Computed values

Calculations on Bi₂S₃ (100) covered by RbHoO₂ (10-11) with r²SCAN+rVV10 with HSE06 band edges (remark: 4f levels left out) yield a valence band offset Ev(RbHoO₂) − Ev(Bi₂S₃) of -0.837 eV and a conduction band offset Ec(RbHoO₂) − Ec(Bi₂S₃) of 2.60 eV.

Calculations on Fm-3m KCl(100) on Fm-3m SnF3(100) with r²SCAN+rVV10 with HSE06 band edges yield a valence band offset Ev(KCl) − Ev(SnF₃) of -0.0333 eV and a conduction band offset Ec(KCl) − Ec(SnF₃) of 2.59 eV.

With r²SCAN+rVV10 with HSE06 band edges, we obtain for hexagonal CdSe (11-20) covered by Bi₄O₇ (010) a valence band offset Ev(Bi₄O₇) − Ev(CdSe) of -0.999 eV and a conduction band offset Ec(Bi₄O₇) − Ec(CdSe) of -0.365 eV.

With r²SCAN+rVV10 with HSE06 band edges, we obtain for Ga₂AsP (112) [zincblende (110)] covered by hexagonal MoS₂ (0001) a valence band offset Ev(MoS₂) − Ev(Ga₂AsP) of -0.222 eV and a conduction band offset Ec(MoS₂) − Ec(Ga₂AsP) of -0.536 eV.